Within r2SCAN, a Zn atom (neighbours O at 1.91, 1.93, 2.07 and 2.11 Å; nearest metal Zn at 2.88 Å; 6.22 Å from the defect) at an O vacancy holding one H (charge 0; as H on metal; the missing O was bonded to 1 In, 1 Ga and 2 Zn; nearest metals Ga at 1.9 Å, Zn at 2.0 Å, Zn at 2.3 Å, In at 2.8 Å and Ga at 3.6 Å) in In-Ga-Zn oxide (amorphous, 1:3:6 metal atomic ratio) (remark: not checked against measurements; a learned potential made the glass; it may ionize in a larger cell; the isotropic part lacks core polarization; this form is never the stable one in HSE06) is found to have an isotropic ⁶⁷Zn hyperfine coupling of 29.6 MHz, a principal ⁶⁷Zn hyperfine value (smallest in size) of 27.6 MHz, a principal ⁶⁷Zn hyperfine value (middle in size) of 28.4 MHz and a principal ⁶⁷Zn hyperfine value (largest in size) of 32.6 MHz.